Calculated properties

r²SCAN+rVV10//rev-vdW-DF2 run on NH2NH on Ru(0001) with 5.9 preadsorbed C2H5 per nm², 1.02 nm² cell (remark: the same calculation in rev-vdW-DF2 missed its lab check on clean surfaces) finished: E_form using NH3 gas and H2 gas as references = 1.12 eV, coverage-induced change in adsorption energy from the clean surface (positive if weaker) = 1.07 eV
rev-vdW-DF2 run on acac adsorbed on Ir(100), acac: acetylacetonate (remark: this method missed its lab check) finished: ΔEf (vs. CH4(g), H2O(g), H2(g)) = 3.57 eV
rev-vdW-DF2 run on Rh(CH2CHCH2)(CH2CHCH) adsorbed on Rh(100) (remark: this method missed its lab check) finished: formation energy w.r.t. Rh(s) + CH4(g) + H2(g) = 4.31 eV